Calculated properties

According to r²SCAN, Na₃H₂At [I4/mmm] (+1% biaxial strain in the (001) plane) has a V/N of 21 Å3/atom.